First-principles data

[DFT (r2SCAN)] Pd2MnAs (Fm-3m, no. 225), (100) slab, terminated by 2 Pd over MnAs and, on the other side, terminated by MnAs over 2 Pd: mean E_surf = 1.07 J/m^2, average isotropic surface stress (positive = tensile) = 1.6 N/m
[DFT (r2SCAN)] Si3C (P-4m2), (001) surface, ending in Si over Si and C and, on the other side, ending in Si over C: mean E_surf = 1.81 J/m^2, average isotropic surface stress (positive = tensile) = 5.6 N/m
[DFT (r2SCAN)] Ti4AlC3 (P63/mmc), (10-11) surface, ending in Ti over C (out of TiC), Al, Ti, Ti, Ti, C, C, TiC, Ti, Al, C and Ti and, on the other side, ending in Al over Ti, Ti, C, TiC, Al, C, Ti, Ti, Ti (out of TiC), Ti, C, C, C and TiC: mean E_surf = 2.32 J/m^2, average isotropic surface stress (positive = tensile) = 2.2 N/m
[r2SCAN+rVV10] Cu3O2AsF6 (C2/m, no. 12), (110) slab, terminated by O over 2 Cu and, on the other side, terminated by F over F and F: mean E_surf = 0.55 J/m^2, average isotropic surface stress (positive = tensile) = 0.1 N/m
[DFT (r2SCAN)] WVP4 (Cm, no. 8), (10-1) slab, terminated by P over P and W and, on the other side, terminated by P over P and V: mean E_surf = 1.33 J/m^2, average isotropic surface stress (positive = tensile) = 1.7 N/m
[DFT (r2SCAN)] ordered FeSe1.5S0.5 (Pm, no. 6), (110) slab, terminated by 2 Se over 2 Fe and, on the other side, terminated by SeS over 2 Fe: mean E_surf = 0.81 J/m^2, average isotropic surface stress (positive = tensile) = 0.4 N/m
[DFT (r2SCAN)] SnPtO4 (I41md, no. 109), (211) slab, terminated by O over Pt, O, O and Sn: mean E_surf = 1.91 J/m^2, E_CBM − ESS (lowest unoccupied surface state) = 0.88 eV, average isotropic surface stress (positive = tensile) = 0.5 N/m
[DFT (r2SCAN)] CaIrZn3 (P4/nmm), (110) surface, ending in IrZn2 over CaZn and, on the other side, ending in CaZn over IrZn2: mean E_surf = 1.12 J/m^2, average isotropic surface stress (positive = tensile) = 0.6 N/m
[DFT (r2SCAN)] SnCu4P10 (R3m, no. 160), (01-12) slab, terminated by CuP2 over Cu2P2 and, on the other side, terminated by Sn over CuP2: mean E_surf = 1.03 J/m^2, average isotropic surface stress (positive = tensile) = 0.0 N/m
[DFT (r2SCAN)] Hf2CN (R-3m), (10-11) surface, ending in N over Hf and, on the other side, ending in Hf over C: mean E_surf = 2.89 J/m^2, average isotropic surface stress (positive = tensile) = -0.3 N/m
[DFT (r2SCAN)] tantalum phosphide (I41md, no. 109), (001) slab, terminated by P over Ta and, on the other side, terminated by Ta over P: mean E_surf = 2.65 J/m^2, average isotropic surface stress (positive = tensile) = 2.3 N/m
[DFT (r2SCAN)] Nd3Li4Ge4 (Immm, no. 71), (001) slab, terminated by half a layer of Nd over 2 Li and, on the other side, terminated by half a layer of Nd over NdGe2: mean E_surf = 1.13 J/m^2, average isotropic surface stress (positive = tensile) = 0.5 N/m